rev-vdW-DF2 gives Pt replacing Ni in Mg2Ni3B (space group R-3m) (1 in 12) a density of states within about 0.4 eV of the Fermi level of 0.459 states/eV per atom.

HSE06 predicts that ZrTi3CrC5 (space group R3m) has a density of states within about 0.4 eV of the Fermi level of 0.164 states/eV per atom.

HSE06 gives C replacing O (site 6 of 7) in BaMn3O6 (space group C2/m) (1 in 24) (remark: not the ground state; doubtful: the cell isn't fully relaxed) a density of states within about 0.4 eV of the Fermi level of 0.003 states/eV per atom, a net spin moment of the cell of 42 μB and a largest spin moment on one atom of 3.461 μB.

PBEsol gives a neutral Ga vacancy in YMn2Ga2C (space group P4/mmm) (24-atom cell) a density of states within about 0.4 eV of the Fermi level of 0.616 states/eV per atom, a spin polarisation near the Fermi level of -25.44 %, a net spin moment of the cell of 8.444 μB and a largest spin moment on one atom of 1.258 μB.